Simulation summary

Task: estimate the HSE06@PBE result for the Ga_Al defect (4-fold site) in trigonal Al2CS (P3m1, no. 156) (site fraction 1/18).
Answer: calculated largest eigenvalue gap in the neighborhood of the Fermi level 2.593 eV and calculated electronic gap between occupied and empty levels 2.593 eV